When CaFe₂P₂(101) surface [I4/mmm] (d_slab = 3.6 Å) is calculated with DFT (r2SCAN) (remark: doubtful), the E_vac − E_F is 4.6 eV.

We ran DFT-LDA on FeB-type ZrSi(100) surface (d_slab = 13.9 Å) and found that its E_vac − E_F is 3.0 eV.

When ordered PtGe₀.₅Si₀.₅(100) surface [Pmn2₁] (d_slab = 7.3 Å) is calculated with DFT (PBEsol), the E_vac − E_F is 4.9 eV.

We ran DFT (r2SCAN) on the (11-20) surface of GeC5 [P3m1] (6.9 Å film) and found that its E_vac − E_F is 5.2 eV.

We ran DFT (PBEsol) on the (11-20) surface of NiHI [P63/mmc] (11.1 Å film) and found that its E_vac − E_F is 5.2 eV.

We ran RPBE on a thin film exposing the (110) face of CoFe (ca. 8 Å thick, outermost iron exchanged for titanium) (remark: doubtful) and found that its E_vac − E_F is 3.7 eV.

When Ta₂VC₃(010) surface [Immm] (d_slab = 4.4 Å) is calculated with DFT (PBEsol), the E_vac − E_F is 3.6 eV.

When a free-standing 2D crystal of NbSSe [R3m] (1 ML) is calculated with PBE+D3(BJ) (remark: doubtful), the E_vac − E_F is 5.8 eV.

When TiZrCN(110) surface [P4/mmm] (d_slab = 4.5 Å) is calculated with DFT-LDA, the E_vac − E_F is 3.2 eV.

We ran DFT (PBE) on Ti₂Mo₂CN(100) surface [I4̄m2] (d_slab = 8.5 Å) and found that its E_vac − E_F is 3.9 eV.

We ran revTPSS on Sn₃Se₂Te(112̄0) surface [P3̄m1] (d_slab = 6.5 Å) and found that its E_vac − E_F is 4.2 eV.

When a free-standing 2D crystal of VSnS₄ [C2/m] (layer count 2) is calculated with PBE+D3(BJ), the E_vac − E_F is 6.0 eV.

We ran DFT (PBEsol) on the (110) surface of CoNiSi4 [I41/amd] (7.6 Å film) and found that its E_vac − E_F is 5.0 eV.

When a thin film exposing the (0001) face of TaGe₂ (approximately 11 Å thick) is calculated with DFT (PBE), the E_vac − E_F is 4.3 eV.

We ran DFT (PBE) on B2 RuTi(110) surface (d_slab = 8.7 Å) and found that its E_vac − E_F is 4.5 eV.

Measurements on the (0001) surface of Gd (P63/mmc) find a work function of 3.3 eV ((0001) face). We ran DFT (PBE) on the (0001) surface of hcp Gd [P63/mmc] (5.8 Å film) and found that its E_vac − E_F is 3.4 eV.